Simulation summary

## ScSi2 in Cmcm, #63
PET-OMAD-S (machine-learned potential) results
lowest optical phonon at the zone centre (negative if imaginary): 159.0 cm⁻¹

## Ag4Al3 in Immm, +1% biaxial strain in the (001) plane
EAM (force field) results
remark: doubtful: it relaxed to a cell whose proportions differ from the given one's by over 8%
lowest optical phonon at the zone centre (negative if imaginary): 33.14 cm⁻¹

## LaLuSbTe in R3m, #160
DFT (PBEsol) results
lowest optical phonon at the zone centre (negative if imaginary): 94.08 cm⁻¹
resistivity from phonons at 300 K (in the basal plane): 21.12 μΩ cm
resistivity from phonons at 300 K (along c): 18.85 μΩ cm
electron-phonon coupling constant λ: 0.247
electrons' mean free path at 300 K: 10.03 nm

## TiPtHg in P4/nmm, #129, shear strain of +3.6% between the [100] and [001] directions
r2SCAN meta-GGA results
lowest optical phonon at the zone centre (negative if imaginary): 37.60 cm⁻¹

## InAl3SbAs3 in Pm, #6
MACE-MPA-0 (machine-learned potential) results
lowest optical phonon at the zone centre (negative if imaginary): 50.17 cm⁻¹

## MgNbVO2F8 in Cm, +3.6% uniaxial strain along [100], other dimensions held
r²SCAN+D3(BJ) results
lowest optical phonon at the zone centre (negative if imaginary): 48.21 cm⁻¹

## Ba2SH2 in P-3m1, #164
DFT (PBEsol) results
lowest optical phonon at the zone centre (negative if imaginary): 72.30 cm⁻¹
mean electronic relative permittivity: 4.413
long-wavelength refractive index (mean over directions): 2.101
birefringence (extraordinary less ordinary index): 0.015

## NaC2O2 in C2/m, #12
DFT (PBEsol) results
lowest optical phonon at the zone centre (negative if imaginary): 82.44 cm⁻¹
mean electronic relative permittivity: 2.651
long-wavelength refractive index (mean over directions): 1.628

## RhPt2Sn in P4/mmm, #123, +1.2% strain applied along the [110] axis
HSE06 hybrid DFT results
lowest optical phonon at the zone centre (negative if imaginary): 106.8 cm⁻¹

## Hf2S3Te in P3m1, #156
rVV10 results
lowest optical phonon at the zone centre (negative if imaginary): 21.41 cm⁻¹

## Nb5In3 in Cmmm
r2SCAN meta-GGA results
lowest optical phonon at the zone centre (negative if imaginary): 107.0 cm⁻¹

## Cu2YGaSe4 in I-42m, #121
N12 results
lowest optical phonon at the zone centre (negative if imaginary): 44.12 cm⁻¹